First-principles data

| compound | symmetry | method | volume [Å³ per atom] |
|---|---|---|---|
| BaGeSi | P2₁/m, no. 11 | DFT-r2SCAN | 30.1 |
| zinc cobalt sulfide ZnCo₃S₄ | P-4m2, no. 115 | DFT-r2SCAN | 18.3 |